Computed values

Crystal; Symmetry; Case; Functional; Remark; Formation energy (E_F = E_g/2) [eV]
V2WO8; No. 8; W(V) center, Wyckoff position 2a at (0.38, 0, 0.21), chemical potentials most favourable to the defect; r2SCAN with HSE06 band edges; further charges may be stable; -1.18